Task: estimate the DFT (PBEsol) result for Ba₂SrAu₃In₉ (space group Fmm2, No. 42).
Answer: formation energy -0.50 eV/atom

Task: estimate the AM05 result for YZrPt₂ (space group P4/mmm, No. 123) (remark: doubtful: it includes the strain energy of another functional's geometry).
Answer: formation energy -1.02 eV/atom

Task: estimate the SevenNet-l3i5 (machine-learned potential) result for CaAg6Sn2 (space group P4/mmm) (remark: doubtful: it relaxed to a cell whose proportions differ from the given one's by over 8%).
Answer: formation energy -0.14 eV/atom

Q: What does DFT (PBEsol) give for FrKLuAgCl₆ (space group F-43m, No. 216)?
A: The formation energy is -1.82 eV/atom.

Q: What does MACE-MPA-0 (machine-learned potential) give for PdAuSn₆ (space group R-3, No. 148)?
A: The formation energy is -0.14 eV/atom.

Q: What does TM give for Ti₅Cu₃Al₂ (space group P3m1, No. 156) (remark: doubtful: it includes the strain energy of another functional's geometry)?
A: The formation energy is -0.02 eV/atom.

Q: What does SevenNet-0 (machine-learned potential) give for NaGaHfTe₄ (space group Cm, No. 8)?
A: The formation energy is -0.68 eV/atom.

Q: What does mBEEF give for TiTaAl (space group P6₃/mmc, No. 194)?
A: The formation energy is -0.32 eV/atom.

Task: estimate the PET-OMat-S (machine-learned potential) result for YbPd₂ (space group Fd-3m, No. 227).
Answer: formation energy -0.85 eV/atom

Q: What does PET-OMat-S (machine-learned potential) give for VMoNi₄ (space group Pmmn, No. 59)?
A: The formation energy is -0.16 eV/atom.

Q: What does HSE06 hybrid DFT give for La4Au3Li (space group Pmm2)?
A: The formation energy is -0.61 eV/atom.

Task: estimate the PET-OMAD-S (machine-learned potential) result for Ta5In3 (space group Cmmm).
Answer: formation energy 0.11 eV/atom

Task: estimate the r2SCAN meta-GGA result for CsVCl3 (space group P63/mmc) (remark: doubtful: the run may have ended in a false, metastable or unconverged electronic or spin state).
Answer: formation energy -1.92 eV/atom

Q: What does r2SCAN meta-GGA give for In4PAsBiSb (space group Pm)?
A: The formation energy is -0.21 eV/atom.

Task: estimate the vdW-DF-cx result for Mo₂IrCo (space group P4/mmm, No. 123).
Answer: formation energy -0.16 eV/atom

Task: estimate the DFT (PBEsol) result for Sc3GaO (space group Pmmm).
Answer: formation energy -1.52 eV/atom